Computed values

## tungsten (space group Im-3m, No. 229), periodically ordered alloy containing 1 Ta_W per 16 W lattice sites, charge-neutral W15Ta cell with Pm-3m symmetry
r2SCAN results
remark: good to about 1 Å³
volume change per Ta atom (from the pure host): 1.7 Å³